DFT results

Q: What does rev-vdW-DF2 give for the reaction AlH2(Cp)* → AlH(Cp)* + H* on Al-terminated θ-CuAl2(001) (remark: this method missed its lab check; the saddle is mainly another motion than the bond's breaking)?
A: The activation barrier from the adsorbed reactant is 0.62 eV and the energy of the transition state relative to the gas-phase reactant is -1.13 eV.

Task: estimate the rev-vdW-DF2 result for solid In(C9H19N)(C3HF6O)3 (C9H19N has SMILES CC1(C)CCCC(C)(C)N1, C3HF6O has SMILES [O-]C(C(F)(F)F)C(F)(F)F) (molecular crystal, space group P21/c, Z = 4 in the primitive cell) (remark: this method missed its lab check on differences between like compounds; this functional's sublimation energies depend on the pseudopotentials).
Answer: static sublimation energy (no vibrations) 140.9 kJ/mol, sublimation enthalpy at 298 K 135.9 kJ/mol, energy to separate the crystal into unrelaxed molecules 149.8 kJ/mol and energy change of a free molecule on relaxing from its shape in the crystal -8.9 kJ/mol

Task: estimate the transition-state theory on ωB97M-V//r2SCAN+rVV10 result for the reaction Sn-O-H* + Hf(NMe2)4 → Sn-O-Hf(NMe2)3* + HNMe2 (next cycle's ligand exchange; following O-H* + SnCl4 → O-SnCl3* + HCl and then O-SnCl3* + H2O → O-SnCl2(OH)* + HCl and then O-SnCl2(OH)* + H2O → O-SnCl(OH)2* + HCl and then O-SnCl(OH)2* + H2O → O-Sn(OH)3* + HCl; the grafted Sn is bonded to one O and one OH of the surface) on SiO2(101) surface (α-cristobalite) bearing 4.9 OH/nm² as single silanols (periodic surface cell, 1.63 nm²) (remark: r2SCAN+rVV10 missed its lab check on barriers; a lower path may exist; other bonds change too; the products lie above the transition state).
Answer: log10 of the rate constant of crossing the barrier in s⁻¹ (from the adsorbed state, 100 °C) 8.3, log10 of the rate constant of crossing the barrier in s⁻¹ (from the adsorbed state, 200 °C) 9.3, log10 of the rate constant of crossing the barrier in s⁻¹ (from the adsorbed state, 300 °C) 9.9 and log10 of the rate constant of crossing the barrier in s⁻¹ (from the adsorbed state, 400 °C) 10.3

Task: estimate the optB88-vdW//rev-vdW-DF2 result for NH2CH2CH2NH on Al/Ni-terminated NiAl(110) (remark: the same calculation in rev-vdW-DF2 missed its lab check).
Answer: formation energy (against NH3(g), CH4(g) and H2(g)) 1.05 eV

Task: estimate the rev-vdW-DF2 result for the reaction CH4* → CH3* + H* on Mo(321).
Answer: C-H distance in the transition state (breaking bond) 1.43 Å, magnitude of the transition state's imaginary frequency (rigid slab) 1015 cm-1, net Bader charge on the adsorbate in the transition state -0.33 e and zero-point correction to the forward barrier -0.14 eV

Q: What does scalar-relativistic r2SCAN give for an isolated system of one neutral potassium atom and one neutral vanadium atom (lowest unrestricted SCF solution located)?
A: The expectation value of S² (1.1 Å apart) is 6.01, the expectation value of S² (1.2 Å apart) is 6.01, the expectation value of S² (1.3 Å apart) is 6.01, the expectation value of S² (1.4 Å apart) is 6.02, the expectation value of S² (1.5 Å apart) is 6.04 and the expectation value of S² (1.6 Å apart) is 6.06.

Task: estimate the r2SCAN+rVV10 result for tetrakis(dimethylamido)hafnium adsorbed on a full inhibitor layer of acetic acid (bound by AcOH + OH* → C2H3O2* + H2O; 5.4 per nm²) on amorphous Al2O3 with 7.2 OH per nm² (1.11 nm² cell) (remark: one patch of a glass that a learned potential made; the reference layer relaxed to a lower form; the slab has a lower form).
Answer: shortest distance from the molecule's Hf to an inhibitor's O 2.37 Å, height of the precursor's Hf above the undisturbed layer's top heavy atom 1.6 Å and net Bader charge of the adsorbed molecule 0.02 e

Task: estimate the rev-vdW-DF2 result for Cp adsorbed on Si-terminated NiSi2(111).
Answer: shortest bond from adsorbate C to surface Si 1.98 Å and longest C-C bond length within the adsorbate 1.48 Å

Q: What does r2SCAN with semicore states give for a Ga atom (bonded to 5 O at 1.88 to 2.03 Å) in reduced-density amorphous InGaZnO4 (ρ = 4.75 g cm⁻³) (undefected host, quenched structure no. 3) (remark: such values missed their lab check; a learned potential made the glass)?
A: The quadrupole coupling C_Q of ⁷¹Ga is -15.7 MHz.

Q: What does ωB97M-V/SMD//B3LYP-D4 with 12 explicit outer waters plus a DLPNO-CCSD(T) correction found without them give for the aqueous conversion of [TaO(OH)3(H2O)2] and C2H5NO2 into [TaO(C2H4NO2)(OH)2(H2O)] with elimination of 2 H2O (ligand, in any protonation state: glycinate) (remark: not checked against measurements, and ωB97M-V/SMD's mean absolute error on binding constants is 1.8 log units)?
A: The log10 of the equilibrium constant at 25 °C is 3.6.

Task: estimate the DD-r2SCAN result for a complex of a substitutional In dopant and an interstitial Co atom (In(Si)–Co(i)) in silicon (most stable configuration of each charge state).
Answer: lowest principal value of the elastic dipole (positive if it expands the crystal) (charge 0) 7.2 eV, middle principal value of the elastic dipole (positive if it expands the crystal) (charge 0) 7.2 eV and highest principal value of the elastic dipole (positive if it expands the crystal) (charge 0) 11.1 eV

Q: What does HISS give for Te at the O position (Te(O)) in monoclinic hafnia (O site type: 3 × Hf at mean 2.08 Å, spin polarization 1 μB at q = +1 and 0 μB at q = 0) (remark: it has rearranged away from the named sites; one charge is never the lowest (negative U); the host also self-traps holes; such barriers missed their lab check, and real ones can be far lower)?
A: The Marcus capture barrier (hole capture at charge 0) is 0.94 eV.

Q: What does HSE06-D3(BJ)//r2SCAN+rVV10 give for the reaction Ga(OCH3)* + F* + CH3OH(g) → Ga(OCH3)2* + HF(g) at a top Ga atom (originally bonded to 3 F and 2 O) on fluorinated β-Ga2O3(010), with 11.6 F per nm² (1.37 nm² cell) (remark: not checked against measurements; the surface is metastable, as it has a lower form)?
A: The reaction energy of the ligand's uptake is -0.11 eV.

Q: What does PBE0-D3(BJ)//ωB97X-D3(BJ) give for the gas-phase electron–RuS2 collision process yielding the RuS⁺ fragment ion, a neutral S atom and 2 free electrons (remark: not checked against measurements; a ground state's spin is unsure)?
A: The thermochemical threshold energy at 0 K is 11.85 eV.

Task: estimate the r2SCAN on r2SCAN+rVV10 geometries result for the reaction Si-O + HF → Si-F + H-O of one molecule with one Si-O bond in P2O5-SiO2 glass with an atomic ratio Si:P of 8:1 (model composition Si32P4O74) (for one 1.63 Å Si–O bond selected for low product energy, attacked Si coordinated by 4 O, leaving O by 2 Si, Si–O–Si angle 156°) (remark: barely checked against measurements; the glass is a bond-switching model; probably about 0.2 eV too low, to judge by coupled cluster on molecules).
Answer: transition-state energy (relative to the free gas and the empty glass) 1.18 eV and activation barrier (from the molecule's lowest state beside the bond) 1.08 eV

Q: What does ωB97M-V//ωB97X-D3(BJ) give for the gas-phase dissociation BH(OEt)⁻ → B(OEt)⁻ (as loosely held pieces) + H (remark: not checked against measurements)?
A: The dissociation energy at 0 K is 1.60 eV.

Q: What does RPBE//rev-vdW-DF2 give for SiCH3/PtSi(011), Si-terminated, axes b < a < c (remark: the same calculation in rev-vdW-DF2 missed its lab check)?
A: The formation energy (against CH4(g), SiH4(g) and H2(g)) is 0.36 eV.

Q: What does a collision-limit estimate on r2SCAN-D4//PBE0-D3(BJ) give for the gas-phase reaction SiMeCl3 → SiCl3 + Me (remark: not checked against measurements)?
A: The log10 of an upper bound on the high-pressure rate constant in s⁻¹ (200 °C) is -21.2, the log10 of an upper bound on the high-pressure rate constant in s⁻¹ (300 °C) is -14.3 and the log10 of an upper bound on the high-pressure rate constant in s⁻¹ (400 °C) is -9.4.

Task: estimate the PBEsol + defect scattering theory result for Ge at the Ti position (Ge(Ti)) in titanium monosilicide (Pnma) (remark: not checked against measurements; only the initial slope, as a whole at.% may add far less).
Answer: residual resistivity in the dilute limit (averaged over directions) 67.6 μΩ cm per at.%

Q: What does r2SCAN on r2SCAN+rVV10 geometries give for the reaction Si-N + NH3 → Si-NH2 + H-N of one molecule with one Si-N bond in a-SiOCN (11 at.% H, Si40O40N18C10H14 supercell) (at one 1.75 Å bond picked for a low transition state and for a low product, with the attacked Si bonded to 2 O and 2 N, and the leaving N to 3 Si at angles of 125° and 126° to the bond) (remark: not checked against measurements; the glass is a bond-switching model)?
A: The energy of the molecule beside the bond before it reacts (relative to the free gas and the empty glass) is -0.44 eV.

Q: What does rev-vdW-DF2 give for H absorbed interstitially just beneath the NiSi(111) surface with Ni/Si termination (axes b < a < c, 1.3 H atoms/nm², most stable site 2.15 to 4.3 Å deep)?
A: The height of H above the clean surface's top atoms is -3.74 Å, the distance from H to the nearest Ni is 1.65 Å, the distance from H to the nearest Si is 1.97 Å and the Bader charge of H is -0.22 e.

Task: estimate the rev-vdW-DF2 result for surface-bound Al(C2H5)I on aluminum-terminated Al3Ti(110).
Answer: net Bader charge on the adsorbate -0.50 e, work function change on adsorption (one adsorbate per 1.4 nm²) 0.12 eV and highest harmonic wavenumber of the adsorbate 2980 cm-1

Task: estimate the ωB97M-V/SMD//B3LYP-D4 result for aqueous-phase scission of the silicon–oxygen bond in Si(OH)3-OSiH3 (a molecular model for SiO2) by the F⁻ ion (explicit solvation by 6 further H2O, 1 mol dm⁻³ etchant, by an associative mechanism) (remark: this method missed its lab check).
Answer: Gibbs energy barrier at 25 °C (largest rise from the reactants or any minimum reached first) 56.9 kJ/mol, log10 of the Eyring rate per bond in s⁻¹ (25 °C, 1 mol/L of etchant) 2.8 and log10 of the second-order Eyring rate constant per bond in L mol⁻¹ s⁻¹ (25 °C, dilute limit) 2.8

Q: What does RPBE ΔSCF on r2SCAN+rVV10 geometries give for a surface Ru atom (bonded to 9 Ru, and to Cl of the adsorbate; 1.2 Å below the adsorbate-free surface's top heavy atom; one of 2 alike) beside intact adsorbed HfCp2Cl2 on Ru(0001), with a quarter layer of O in hcp hollows (2×2) (coverage 0.99 per nm²) (remark: its lab check passed, but had no case like this)?
A: The core-level Ru 3d5/2 binding energy (from the Fermi level, calibrated to one measured line) is 279.69 eV and the core-level Ru 3d5/2 binding-energy shift (relative to the substrate's own line) is -0.30 eV.